First-principles data

We ran DFT-PBEsol on Cd3Zn3S4Se2 (C2) and found that its hole mass (harmonic mean over directions) is 0.271 m_e, its shear modulus (Hill average) is 23.03 GPa, its Young's modulus (Hill average) is 61.81 GPa, its Poisson's ratio (Hill average) is 0.342 and its longitudinal speed of sound in a polycrystal is 4.395 km/s.
When the Ga₂Co(010) surface (Cmcm) (12.6 Å slab) is calculated with DFT-r2SCAN, the surface energy is 1.39 J/m2.